Calculated properties

With r2SCAN molecular dynamics, we obtain for the recoil ejection of Ge from the surface of bare (100) face of Ge with tilted dimers in p(2×2) periodicity (θ = 50° from the outward normal, φ random over open azimuths, highest atom Ge with 3 Ge-Ge surface bonds, E$_{R}$ = 11.08 eV, 1.28 nm² cell, T = 0 K, one trajectory) a restoring force on Ge at 14.84 fs of 2.06 eV/Å, a restoring force on Ge at 31.52 fs of 2.05 eV/Å, a restoring force on Ge at 52.01 fs of 1.13 eV/Å, a restoring force on Ge at 73.75 fs of 0.64 eV/Å, a restoring force on Ge at 100.67 fs of 0.47 eV/Å and a restoring force on Ge at 127.54 fs of 0.69 eV/Å.
With r2SCAN molecular dynamics, we obtain for the recoil ejection of Ge from the surface of Si0.5Ge0.5(100)-(2×1), with one H on each dimer atom, then modified (H replaced by F: 4.9 per nm²) (kick along the outward normal to the Ge atom, which has 2 Ge-Si and 1 Ge-Ge bonds to the surface and lies 2.62 Å below the highest atom, 1.22 nm² cell at 0 K, one trajectory after a recoil of 7.486 eV) a restoring force on Ge at 136.3 fs of 0.57 eV/Å, a restoring force on Ge at 173.8 fs of 0.39 eV/Å and a restoring force on Ge at 217.3 fs of 0.21 eV/Å.